DFT results

an interstitial H2 molecule in amorphous Ga2O3, mean over sites beside voids by DD-PBE0 (remark: a learned potential made the glass; not checked against measurements) -> minimum energy barrier for a single hop from H2 to one H on a metal atom plus a hydroxyl, charge 0 0.92 eV, lowest single-jump migration energy E_m of H2 (charge 0) 1.38 eV
H at an interstitial site in a-InGaZnO4, averaged over sites by HISS (remark: a learned potential made the glass; not checked against measurements; in r2SCAN it would probably ionise first at some sites) -> E_a,min of a single metal-to-metal H hop, q = -1 0.86 eV
O-site vacancy in amorphous quaternary In–Ga–Zn–O, In:Ga:Zn = 1:3:6, averaged over sites by HISS (remark: a learned potential made the glass; not checked against measurements) -> lowest single-hop barrier, charge +2, vacancy moving 0.81 eV
two H at a single O vacancy site in amorphous In Ga Zn oxide with In, Ga and Zn in the atomic ratio 3:1:2, averaged over sites by DD-PBE0 (remark: a learned potential made the glass; not checked against measurements; in r2SCAN it would probably ionise first at some sites) -> E_a,min of a single metal-to-metal H hop, q = 0 0.71 eV
H interstitial in amorphous In-Zn-O (In:Zn = 1:2), averaged over sites by HISS (remark: a learned potential made the glass; not checked against measurements; only 5 of 28 sites gave a value; in r2SCAN it would probably ionise first at some sites; a larger cell would probably lower r2SCAN's barrier at most sites) -> lowest single-hop barrier from metal-bound H to hydroxyl, charge state -1 1.21 eV
H interstitial in amorphous Ga-Zn-O (Ga:Zn = 2:1), mean over 3 sampled sites with 2 Zn nearby by HSE06 (remark: a learned potential made the glass; not checked against measurements; in r2SCAN it would probably ionise first at some sites) -> E_a,min of a single metal-to-metal H hop, q = -1 1.11 eV
oxygen vacancy in amorphous mixed In–Ga oxide, metal ratio In:Ga = 1:5, averaged over sites by HSE06 (relaxed in HSE06) (remark: a learned potential made the glass; not checked against measurements; only 12 of 32 sites gave a value; in r2SCAN it would probably ionise first at most sites; a larger cell would probably lower r2SCAN's barrier at most sites) -> lowest single-hop barrier, charge 0, vacancy moving 2.02 eV
oxygen vacancy in amorphous mixed Ga–Zn oxide, metal ratio Ga:Zn = 1:2, averaged over sites by HISS (remark: a learned potential made the glass; not checked against measurements; in r2SCAN it would probably ionise first at most sites; a larger cell would probably lower r2SCAN's barrier at some sites) -> lowest single-hop barrier, charge 0, vacancy moving 1.83 eV
interstitial H2 molecule in amorphous In-Ga-Zn oxide (In:Ga:Zn = 5:1:3), averaged over sites lining the voids by DD-PBE0 (remark: a learned potential made the glass; not checked against measurements) -> minimum energy barrier for a single hop from H2 to one H on a metal atom plus a hydroxyl, charge 0 0.44 eV, lowest single-jump migration energy E_m of H2 (charge 0) 1.21 eV
an O vacancy holding two H in amorphous In-Zn oxide (In:Zn = 5:1), mean over sites by HSE06 (relaxed in HSE06) (remark: a learned potential made the glass; not checked against measurements; a larger cell would probably lower r2SCAN's barrier at some sites) -> metal-to-oxygen transfer barrier for one of two metal-bound H (lowest single hop, giving M–H and OH, charge state 0) 1.10 eV
H interstitial in amorphous Ga-Zn-O (Ga:Zn = 1:5), averaged over sites by HSE06 (relaxed in HSE06) (remark: a learned potential made the glass; not checked against measurements) -> lowest single-hop barrier for proton transfer to another O, charge +1 0.78 eV, E_a,min of a single metal-to-metal H hop, q = -1 0.83 eV
H interstitial in amorphous In-Ga-O (In:Ga = 3:1), averaged over sites by HSE06 (remark: a learned potential made the glass; not checked against measurements; in r2SCAN it would probably ionise first at some sites) -> E_a,min of a single metal-to-metal H hop, q = -1 0.75 eV
an O vacancy holding one H in amorphous In-Ga-Zn oxide (In:Ga:Zn = 1:4:1), mean over 3 sites with 1 In + 1 Ga + 1 Zn around the site by HSE06 (remark: a learned potential made the glass; not checked against measurements) -> lowest single-hop barrier from metal-bound H to hydroxyl, charge state +1 1.41 eV
an O vacancy holding one H in amorphous In-Ga-Zn oxide (In:Ga:Zn = 1:2:1), mean over sites by DD-PBE0 (remark: a learned potential made the glass; not checked against measurements; in r2SCAN it would probably ionise first at some sites) -> lowest single-hop barrier from metal-bound H to hydroxyl, charge state +1 1.36 eV, E_a,min of a single metal-to-metal H hop, q = +1 1.66 eV
H_i defect in amorphous In-Ga-Zn oxide, cation ratio In:Ga:Zn = 10:1:1, averaged over sites by HSE06 (relaxed in HSE06) (remark: a learned potential made the glass; not checked against measurements) -> lowest single-hop barrier for proton transfer to another O, charge +1 0.70 eV
H interstitial in amorphous In-Zn-O (In:Zn = 1:3), mean for 5 sites with 2 indium and 1 zinc next to the hydroxyl oxygen by HSE06 (remark: a learned potential made the glass; not checked against measurements) -> lowest single-hop barrier for proton transfer to another O, charge +1 0.47 eV
molecular H2 at an interstitial site in a-Ga-Zn-O (Ga:Zn atomic ratio 5:1), averaged over sites lining the voids by HISS (remark: a learned potential made the glass; not checked against measurements) -> minimum energy barrier for a single hop from H2 to one H on a metal atom plus a hydroxyl, charge 0 0.96 eV, lowest single-jump migration energy E_m of H2 (charge 0) 0.89 eV
O-site vacancy in amorphous quaternary In–Ga–Zn–O, In:Ga:Zn = 3:1:1, averaged over sites by DD-PBE0 (remark: a learned potential made the glass; not checked against measurements) -> lowest single-hop barrier, charge +2, vacancy moving 0.57 eV
interstitial H in amorphous In-Ga-Zn oxide (In:Ga:Zn = 2:3:1), mean over sites by DD-PBE0 (remark: a learned potential made the glass; not checked against measurements) -> lowest single-hop barrier for proton transfer to another O, charge +1 0.66 eV
H_i defect in amorphous In-Ga-Zn oxide, cation ratio In:Ga:Zn = 2:1:1, averaged over sites by HSE06 (relaxed in HSE06) (remark: a learned potential made the glass; not checked against measurements; only 8 of 32 sites gave a value; in r2SCAN it would probably ionise first at some sites; a larger cell would probably lower r2SCAN's barrier at most sites) -> lowest single-hop barrier from metal-bound H to hydroxyl, charge state -1 1.15 eV
substitutional H on an O site in amorphous indium zinc oxide (In/Zn = 1/5), averaged over sites by HSE06 (relaxed in HSE06) (remark: a learned potential made the glass; not checked against measurements) -> E_a,min of a single metal-to-metal H hop, q = +1 1.24 eV
an interstitial H2 molecule in amorphous In-Ga-Zn oxide (In:Ga:Zn = 2:1:2), mean over sites beside voids by HISS (remark: a learned potential made the glass; not checked against measurements) -> minimum energy barrier for a single hop from H2 to one H on a metal atom plus a hydroxyl, charge 0 0.52 eV, lowest single-jump migration energy E_m of H2 (charge 0) 0.75 eV
a-In2O3 containing one V_O, 3 In in the first coordination shell of the O site, averaged over 12 sites by HSE06 (remark: a learned potential made the glass; not checked against measurements) -> lowest single-hop barrier, charge +2, vacancy moving 0.69 eV
oxygen vacancy in amorphous mixed In–Ga oxide, metal ratio In:Ga = 2:1, 4 In in the first coordination shell of the O site, averaged over 4 sites by HSE06 (remark: a learned potential made the glass; not checked against measurements) -> lowest single-hop barrier, charge +2, vacancy moving 0.31 eV
interstitial H in amorphous In-Ga-Zn oxide (In:Ga:Zn = 2:1:3), mean over sites by DD-PBE0 (remark: a learned potential made the glass; not checked against measurements; only 10 of 28 sites gave a value; in r2SCAN it would probably ionise first at some sites; a larger cell would probably lower r2SCAN's barrier at most sites) -> lowest single-hop barrier from metal-bound H to hydroxyl, charge state -1 1.05 eV
an O vacancy holding two H in amorphous In-Ga oxide (In:Ga = 1:1), mean over sites by r2SCAN (remark: a learned potential made the glass; not checked against measurements) -> metal-to-oxygen transfer barrier for one of two metal-bound H (lowest single hop, giving M–H and OH, charge state 0) 1.33 eV, E_a,min of a single metal-to-metal H hop, q = 0 1.20 eV
two H at a single O vacancy site in amorphous In Ga Zn oxide with In, Ga and Zn in the atomic ratio 5:1:6, averaged over sites by HSE06 (relaxed in HSE06) (remark: a learned potential made the glass; not checked against measurements; a larger cell would probably lower r2SCAN's barrier at some sites) -> metal-to-oxygen transfer barrier for one of two metal-bound H (lowest single hop, giving M–H and OH, charge state 0) 1.31 eV, lowest single-step E_a (2 M–H → H2, q = 0) 1.48 eV
H_i defect in amorphous In-Ga-Zn oxide, cation ratio In:Ga:Zn = 3:2:1, mean over 4 sites with 2 In around the hydroxyl's O by HSE06 (remark: a learned potential made the glass; not checked against measurements) -> lowest single-hop barrier for proton transfer to another O, charge +1 0.49 eV
interstitial H in amorphous In-Ga-Zn oxide (In:Ga:Zn = 1:3:2), mean over sites by HISS (remark: a learned potential made the glass; not checked against measurements; in r2SCAN it would probably ionise first at some sites; a larger cell would probably lower r2SCAN's barrier at some sites) -> lowest single-hop barrier from metal-bound H to hydroxyl, charge state -1 1.25 eV
H_i defect in amorphous In-Ga-Zn oxide, cation ratio In:Ga:Zn = 2:2:1, averaged over sites by HSE06 (remark: a learned potential made the glass; not checked against measurements; in r2SCAN it would probably ionise first at some sites) -> E_a,min of a single metal-to-metal H hop, q = -1 0.66 eV
H interstitial in amorphous In-Zn-O (In:Zn = 1:1), mean over 8 sites with 3 In around the hydroxyl's O by HSE06 (remark: a learned potential made the glass; not checked against measurements) -> lowest single-hop barrier for proton transfer to another O, charge +1 0.81 eV
substitutional H on an O site in amorphous indium gallium oxide (In/Ga = 1/2), 7-site average, local environment 1 In + 2 Ga by HSE06 (remark: a learned potential made the glass; not checked against measurements) -> lowest single-hop barrier from metal-bound H to hydroxyl, charge state +1 1.22 eV